First-principles data

We ran DFT-LDA on CoAl3 (Cmcm) and found that its volume is 13.2 A^3/atom.
We ran PET-MAD-S 1.6 (machine-learned potential) on anti-K2NiF4-type Ca<sub>4</sub>As<sub>2</sub>O and found that its volume is 22.6 A^3/atom.
We ran HSEsol on PbSn<sub>2</sub>ZnS<sub>4</sub> (Cm) ((100) biaxial strain, ε = -3%) and found that its volume is 23.7 A^3/atom.
When CdMgSSe (Cm) is calculated with DFT (PBEsol), the Debye temperature from elastic constants is 224.5 K.
We ran DFT (PBEsol) on La<sub>2</sub>Ru<sub>2</sub>GeSi (P4mm) (under an applied pressure of 4 GPa) and found that its DOS within ~0.2 eV of E<sub>F</sub> is 0.754 states/eV per atom.
We ran HSE06 hybrid DFT on CdMnTe<sub>2</sub> (Pmm2) (remark: not the ground state) and found that its volume is 34.1 A^3/atom.
We ran DFT (PBEsol) on HfSn<sub>2</sub> (Cmcm) (remark: without LO-TO splitting) and found that its ω<sub>max</sub>(Γ) is 178 1/cm.
We ran HSE06 hybrid DFT on HgRhF<sub>6</sub> (R-3) and found that its largest local magnetic moment (spin contribution) is 0.797 μB.
When NaLiBe<sub>2</sub>Sb<sub>2</sub> (P-3m1) is calculated with DFT (PBEsol) (remark: without LO-TO splitting), the ω<sub>max</sub>(Γ) is 482 1/cm.
We ran DFT (PBEsol) on CdZnIn4O8 (R3m) and found that its calculated smallest valence-to-conduction band gap at the same k-point is 0.390 eV.
When Zr<sub>6</sub>CSb (R-3) (in the unit cell of Ti<sub>6</sub>CSb) is calculated with HSE06 hybrid DFT, the calculated bandgap is 0.00 eV.
When wurtzite zinc(II) oxide (uniaxially strained by +2% along [11-20], zero transverse strain) is calculated with LDA (VWN), the calculated smallest valence-to-conduction band gap at the same k-point is 0.710 eV. Experiment gives unstrained ZnO (wurtzite, P63mc) a band gap of 3.2 eV.